First-principles data

formula, case, functional, remark, result
amorphous indium zinc oxide with an atomic In:Zn ratio of 1:5, "O atom (bonded to 4 Zn; 3.97 Å from the defect) at interstitial H (charge +1; as a hydroxyl; nearest metals Zn at 2.3 Å, Zn at 2.4 Å, Zn at 2.5 Å, Zn at 2.5 Å and Zn at 2.8 Å)", HSE06 on r2SCAN geometries, such values missed their lab check; a learned potential made the glass, ¹⁷O QCC (C_Q) -3.06 MHz
amorphous Ga-Zn oxide (Ga:Zn = 1:1), "O atom (bonded to 1 Ga and 2 Zn; 3.56 Å from the defect) at interstitial H (charge -1; as a hydroxyl; nearest metals Ga at 2.3 Å, Zn at 2.4 Å, Zn at 2.6 Å, Zn at 2.7 Å and Zn at 2.9 Å)", r²SCAN, such values missed their lab check; a learned potential made the glass; metals trap two of the electrons, ¹⁷O QCC (C_Q) 3.40 MHz; ηQ 0.83
amorphous InGaZnO_x (In/Ga/Zn molar ratio 2/3/1), "O atom (bonded to 2 In and 2 Zn; 3.32 Å from the defect) at an O vacancy holding one H (charge +1; as H on metal; the missing O was bonded to 1 In, 1 Ga and 2 Zn; nearest metals Zn at 1.9 Å, Zn at 2.0 Å, Ga at 2.1 Å, In at 2.4 Å and In at 3.3 Å)", LAK on r2SCAN geometries, such values missed their lab check; a learned potential made the glass, ¹⁷O QCC (C_Q) -1.79 MHz
amorphous indium gallium oxide with an atomic In:Ga ratio of 1:2, "O atom (bonded to 3 Ga; 2.92 Å from the defect) at an O vacancy (charge +2; the missing O was bonded to 1 In and 2 Ga; nearest metals Ga at 2.4 Å, In at 2.5 Å, Ga at 2.5 Å, In at 3.1 Å and Ga at 3.6 Å)", r²SCAN, such values missed their lab check; a learned potential made the glass; includes a lasting rearrangement of the glass, ¹⁷O QCC (C_Q) 4.41 MHz; ηQ 0.77
amorphous indium gallium oxide with an atomic In:Ga ratio of 2:1, "O atom (bonded to 2 In and 1 Ga at 1.84 to 2.32 Å), undefected host, quenched structure no. 5", LAK on r2SCAN geometries, such values missed their lab check; a learned potential made the glass, ¹⁷O QCC (C_Q) 3.36 MHz
amorphous indium gallium oxide with an atomic In:Ga ratio of 1:5, "O atom (bonded to 3 Ga; 2.49 Å from the defect) at interstitial H (charge -1; as a hydroxyl; nearest metals Ga at 2.3 Å, Ga at 2.6 Å, In at 2.7 Å, Ga at 2.8 Å and Ga at 3.1 Å)", HSE06 on r2SCAN geometries, "such values missed their lab check; a learned potential made the glass; metals trap two of the electrons, and in HSE06 such forms are almost never as stable as charge +1; the sign means little, as η is near 1", ¹⁷O QCC (C_Q) 5.65 MHz
amorphous indium zinc oxide with an atomic In:Zn ratio of 1:3, "O atom (bonded to 1 In and 2 Zn at 1.92 to 2.05 Å), undefected host, quenched structure no. 7", r2SCAN with semicore states, such values missed their lab check; a learned potential made the glass, ¹⁷O QCC (C_Q) 3.57 MHz
amorphous gallium zinc oxide with an atomic Ga:Zn ratio of 1:2, "O atom (bonded to 2 Ga and 1 Zn; to 1 Ga and 2 Zn without the defect; 3.90 Å from the defect) at an O vacancy (charge +2; the missing O was bonded to 1 Ga and 2 Zn; nearest metals Zn at 1.9 Å, Ga at 2.2 Å, Zn at 2.6 Å, Ga at 3.2 Å and Ga at 3.9 Å)", HSE06 on r2SCAN geometries, such values missed their lab check; a learned potential made the glass; includes a lasting rearrangement of the glass, ¹⁷O QCC (C_Q) 2.78 MHz
amorphous Ga-Zn oxide (Ga:Zn = 2:1), "O atom (bonded to 2 Ga and 1 Zn at 1.83 to 2.02 Å), defect-free, quenched sample 7", r2SCAN with semicore states, such values missed their lab check; a learned potential made the glass, ¹⁷O QCC (C_Q) 5.06 MHz
amorphous In-Zn oxide (In:Zn = 5:1), "O atom (bonded to 3 In; to 4 In without the defect; 2.21 Å from the defect) at an O vacancy (charge +2; the missing O was bonded to 4 In; nearest metals In at 2.3 Å, In at 2.7 Å, In at 2.7 Å, In at 2.9 Å and In at 3.5 Å)", r²SCAN, such values missed their lab check; a learned potential made the glass; includes a lasting rearrangement of the glass, ¹⁷O QCC (C_Q) 4.11 MHz; ηQ 0.75
amorphous indium zinc oxide with an atomic In:Zn ratio of 1:2, "O atom (bonded to 4 In; 2.88 Å from the defect) at interstitial H (charge +1; as a hydroxyl; nearest metals Zn at 2.4 Å, Zn at 2.5 Å, Zn at 2.5 Å, In at 2.6 Å and Zn at 2.6 Å)", r²SCAN, such values missed their lab check; a learned potential made the glass, ¹⁷O QCC (C_Q) 1.76 MHz; ηQ 0.12
amorphous InGaZnO_x (In/Ga/Zn molar ratio 3/2/1), "O atom (bonded to 2 In and 2 Ga; 2.51 Å from the defect) at an O vacancy holding one H (charge -1; as H on metal; the missing O was bonded to 2 In and 1 Ga; nearest metals Ga at 1.9 Å, In at 2.3 Å, In at 2.3 Å, In at 3.3 Å and In at 3.5 Å)", LAK on r2SCAN geometries, "such values missed their lab check; a learned potential made the glass; it may ionize in a larger cell; metals trap two of the electrons, and in HSE06 such forms are almost never as stable as charge +1", ¹⁷O QCC (C_Q) -1.65 MHz
amorphous gallium zinc oxide with an atomic Ga:Zn ratio of 5:1, "O atom (bonded to 3 Ga at 1.85 to 1.96 Å), undefected host, quenched structure no. 4", LAK on r2SCAN geometries, such values missed their lab check; a learned potential made the glass, ¹⁷O QCC (C_Q) 4.76 MHz
amorphous gallium zinc oxide with an atomic Ga:Zn ratio of 1:5, "O atom (bonded to 1 Ga and 3 Zn; 3.53 Å from the defect) at interstitial H (charge -1; as a hydroxyl; nearest metals Zn at 2.3 Å, Zn at 2.3 Å, Zn at 2.4 Å, Zn at 2.6 Å and Zn at 2.9 Å)", r²SCAN, "such values missed their lab check; a learned potential made the glass; it may ionize in a larger cell; metals trap two of the electrons, and in HSE06 such forms are almost never as stable as charge +1; includes a lasting rearrangement of the glass", ¹⁷O QCC (C_Q) -1.31 MHz; ηQ 0.68
amorphous-phase Ga2O3, "O atom (bonded to 3 Ga; 3.70 Å from the defect) at interstitial H (charge -1; as H on metal; nearest metals Ga at 1.6 Å, Ga at 1.8 Å, Ga at 2.8 Å, Ga at 2.8 Å and Ga at 3.0 Å)", LAK on r2SCAN geometries, such values missed their lab check; a learned potential made the glass; usually not the lowest form at this charge; includes a lasting rearrangement of the glass, ¹⁷O QCC (C_Q) 4.31 MHz
amorphous InGaZnO_x (In/Ga/Zn molar ratio 10/1/1), "O atom (bonded to 3 In and 1 Zn; 3.09 Å from the defect) at an O vacancy (charge +2; the missing O was bonded to 4 In; nearest metals In at 2.1 Å, In at 2.2 Å, In at 2.5 Å, In at 2.7 Å and In at 3.0 Å)", HSE06 on r2SCAN geometries, such values missed their lab check; a learned potential made the glass; includes a lasting rearrangement of the glass, ¹⁷O QCC (C_Q) 1.21 MHz
amorphous InGaZnO_x (In/Ga/Zn molar ratio 1/3/6), "O atom (bonded to 1 Ga and 3 Zn at 1.94 to 2.22 Å), undefected host, quenched structure no. 5", LAK on r2SCAN geometries, such values missed their lab check; a learned potential made the glass, ¹⁷O QCC (C_Q) 3.11 MHz
amorphous InGaZnO_x (In/Ga/Zn molar ratio 1/4/1), "O atom (bonded to 1 In and 2 Ga at 1.81 to 2.04 Å), undefected host, quenched structure no. 5", LAK on r2SCAN geometries, such values missed their lab check; a learned potential made the glass, ¹⁷O QCC (C_Q) 4.05 MHz
amorphous InGaZnO_x (In/Ga/Zn molar ratio 2/1/3), "O atom (bonded to 2 In and 1 Zn at 1.93 to 2.07 Å), undefected host, quenched structure no. 5", r2SCAN with semicore states, such values missed their lab check; a learned potential made the glass, ¹⁷O QCC (C_Q) 5.30 MHz
amorphous indium zinc oxide with an atomic In:Zn ratio of 2:1, "O atom (bonded to 2 In and 1 Zn at 1.97 to 2.04 Å), undefected host, quenched structure no. 3", LAK on r2SCAN geometries, such values missed their lab check; a learned potential made the glass, ¹⁷O QCC (C_Q) -2.31 MHz
amorphous indium gallium oxide with an atomic In:Ga ratio of 1:1, "O atom (bonded to 2 In and 1 Ga; 3.79 Å from the defect) at interstitial H (charge -1; as a hydroxyl; nearest metals Ga at 2.4 Å, Ga at 2.6 Å, Ga at 2.6 Å, In at 2.7 Å and In at 3.4 Å)", r²SCAN, "such values missed their lab check; a learned potential made the glass; metals trap two of the electrons, and in HSE06 such forms are almost never as stable as charge +1", ¹⁷O QCC (C_Q) 4.42 MHz; ηQ 0.82
amorphous InGaZnO_x (In/Ga/Zn molar ratio 1/2/1), "O atom (bonded to 2 Ga and 2 Zn; 4.00 Å from the defect) at an O vacancy (charge +2; the missing O was bonded to 1 In, 1 Ga and 1 Zn; nearest metals Zn at 2.5 Å, In at 2.8 Å, Ga at 2.9 Å, Ga at 3.2 Å and Zn at 3.3 Å)", HSE06 on r2SCAN geometries, such values missed their lab check; a learned potential made the glass, ¹⁷O QCC (C_Q) -2.13 MHz
amorphous InGaZnO_x (In/Ga/Zn molar ratio 4/1/1), "O atom (bonded to 1 In, 1 Ga and 2 Zn; 2.56 Å from the defect) at an O vacancy holding two H (charge 0; as two H on metals; the missing O was bonded to 3 In and 1 Zn; nearest metals In at 2.2 Å, Zn at 2.2 Å, In at 2.3 Å, In at 2.5 Å and Ga at 3.2 Å)", HSE06 on r2SCAN geometries, "such values missed their lab check; a learned potential made the glass; the sign means little, as η is near 1", ¹⁷O QCC (C_Q) -2.51 MHz
amorphous In2O3, "O atom (bonded to 3 In; 3.65 Å from the defect) at an O vacancy (charge +2; the missing O was bonded to 4 In; nearest metals In at 2.3 Å, In at 2.5 Å, In at 2.5 Å, In at 2.7 Å and In at 3.7 Å)", LAK on r2SCAN geometries, such values missed their lab check; a learned potential made the glass, ¹⁷O QCC (C_Q) 4.48 MHz